With RPBE//rev-vdW-DF2, we obtain for the reaction Ru(CH2CHCHCH2)(PhEt)* → Ru(CH2CHCHCH2)* + PhEt* on Ru(0001) precovered with 10.1 H per nm² (1.59 nm² cell, PhEt: ethylbenzene) (remark: the barrier may be far too high, as the path may not begin at the reactant's lowest pose; the search may have missed a lower arrangement of the layer) an activation barrier from the adsorbed reactant of 0.58 eV and an energy of the transition state relative to the gas-phase reactant of 0.60 eV. Calculations on Si3H8* dissociation to SiH3SiH2* + SiH3* on Si-terminated MoSi2(112) (tetragonal phase) with r2SCAN+rVV10//rev-vdW-DF2 (remark: the same calculation in rev-vdW-DF2 missed its lab check) yield an activation barrier from the adsorbed reactant of 0.50 eV and an energy of the transition state relative to the gas-phase reactant of -0.03 eV. Calculations on C2H5* dissociation to CH3CH* + H* on the NiSi(111) surface exposing both Ni and Si with RPBE//rev-vdW-DF2 (remark: the barrier may be too low, as DFT didn't follow the whole path) yield an activation barrier from the adsorbed reactant of 1.44 eV. With r2SCAN+rVV10//rev-vdW-DF2, we obtain for the reaction Ta(N(CH3)2)5* → Ta(CH3NCH2)(N(CH3)2)4* + H* on Al-terminated Al3Ta(110) (remark: the same calculation in rev-vdW-DF2 missed its lab check; the barrier may be too low, as DFT didn't follow the whole path) an activation barrier from the adsorbed reactant of 1.19 eV and an energy of the transition state relative to the gas-phase reactant of 0.31 eV.